SrBS₃ (space group #2), NM calculation | r2SCAN meta-GGA | crystallographic density D_x: 2.84 g cm⁻³ | cohesive energy per atom: 4.57 eV atom⁻¹
PdGa₂O₅ (space group #12) | r2SCAN meta-GGA | crystallographic density D_x: 5.94 g cm⁻³ | E_hull (compound itself excluded from the hull): 16 meV atom⁻¹ | cohesive energy per atom: 4.45 eV atom⁻¹
Au₂Ir₂Te₅ (space group #12) | r2SCAN+rVV10 | crystallographic density D_x: 10.72 g cm⁻³ | E_hull (compound itself excluded from the hull): 93 meV atom⁻¹ | cohesive energy per atom: 4.08 eV atom⁻¹ | DOS at the Fermi level: 0.33 per eV per atom
InAlO (space group #143) | r2SCAN meta-GGA | crystallographic density D_x: 5.49 g cm⁻³ | E_hull (compound itself excluded from the hull): 78 meV atom⁻¹ | cohesive energy per atom: 4.70 eV atom⁻¹ | DOS at the Fermi level: 0.20 per eV per atom
CaCuNiTe₃ (space group #40) | r2SCAN meta-GGA | crystallographic density D_x: 5.69 g cm⁻³ | E_hull (compound itself excluded from the hull): 208 meV atom⁻¹ | cohesive energy per atom: 3.45 eV atom⁻¹ | DOS at the Fermi level: 0.36 per eV per atom
Hf2Ni6Al5 (space group Pm-3) | r2SCAN meta-GGA | crystallographic density D_x: 8.11 g cm⁻³ | E_hull (compound itself excluded from the hull): 38 meV atom⁻¹ | cohesive energy per atom: 5.14 eV atom⁻¹ | DOS at the Fermi level: 0.46 per eV per atom
WSi₃ (space group #57) | r2SCAN meta-GGA | crystallographic density D_x: 7.53 g cm⁻³ | E_hull (compound itself excluded from the hull): 145 meV atom⁻¹ | cohesive energy per atom: 5.58 eV atom⁻¹ | DOS at the Fermi level: 0.24 per eV per atom
Sc₂AlN₃ (space group #36) | r2SCAN meta-GGA | crystallographic density D_x: 4.02 g cm⁻³ | E_hull (compound itself excluded from the hull): 57 meV atom⁻¹ | cohesive energy per atom: 6.27 eV atom⁻¹
Ba₄Zn₃Fe₂Si₃O₁₆ (space group #4) | r2SCAN meta-GGA | crystallographic density D_x: 4.73 g cm⁻³ | E_hull (compound itself excluded from the hull): 18 meV atom⁻¹ | cohesive energy per atom: 5.54 eV atom⁻¹
In4As2Se3 (space group C2) | r2SCAN+rVV10 | crystallographic density D_x: 5.51 g cm⁻³ | E_hull (compound itself excluded from the hull): 38 meV atom⁻¹ | cohesive energy per atom: 3.25 eV atom⁻¹
InTiN₂ (space group #129) | r2SCAN meta-GGA | crystallographic density D_x: 5.95 g cm⁻³ | E_hull (compound itself excluded from the hull): 334 meV atom⁻¹ | cohesive energy per atom: 4.87 eV atom⁻¹ | DOS at the Fermi level: 0.27 per eV per atom
Sr₄ScO₅ (space group #2) | r2SCAN meta-GGA | crystallographic density D_x: 5.08 g cm⁻³ | E_hull (compound itself excluded from the hull): 121 meV atom⁻¹ | cohesive energy per atom: 5.48 eV atom⁻¹ | DOS at the Fermi level: 0.18 per eV per atom